Calculated properties

At the hybrid DFT (HSE06) level, the (110) facet of AlGa$_{2}$InO$_{6}$ (C2/c, #15) (13.0 Å film) shows an electron affinity χ of 4.02 eV.

According to DFT (r2SCAN), the (110) facet of As$_{3}$In$_{6}$P$_{2}$Sb (P2/m, #10) (10.3 Å film) has an electron affinity χ of 4.34 eV.

At the hybrid DFT (HSE06) level, the (001) facet of O$_{3}$VZn (Pnma, #62) (7.5 Å film) (remark: doubtful) shows an electron affinity χ of 5.27 eV.

According to HSE12s, the (100) surface of InAl2NP2 (Imm2) (9.4 Å film) has an electron affinity χ of 3.91 eV.

At the DFT-PBEsol level, the (111) surface of Na2PdH6 (Fm-3m) (12.5 Å film) shows an electron affinity χ of 2.64 eV.

According to DFT (r2SCAN), the (001) surface of CdAs2 (P21/c) (4.1 Å film) has an electron affinity χ of 4.53 eV.

At the DFT-PBEsol level, the (11-20) facet of Cd$_{2}$MgSe$_{5}$Zn$_{2}$ (R3m, #160) (4.1 Å film) shows an electron affinity χ of 3.62 eV.

According to HISS, the (010) facet of Sb$_{2}$Se$_{3}$ (P2$_{1}$/m, #11) (8.0 Å film) has an electron affinity χ of 3.69 eV. Experiment gives Sb2Se3 (Pnma) an electron affinity of 4.15 eV.